{"compound": "Sn2Pt2S7Te", "space_group": "Cm", "method": "GGA-PBEsol", "remark": "doubtful", "εs": 14}
{"compound": "NaSr2InI5Br", "space_group": "P1", "method": "GGA-PBEsol", "εs": 8}
{"compound": "monoclinic ordered Al1.5Ga0.5O3", "space_group": "Pc, no. 7", "method": "GGA-PBEsol", "εs": 13}
{"compound": "cubic KCaCoH6", "space_group": "F-43m, no. 216", "method": "r²SCAN", "εs": 10}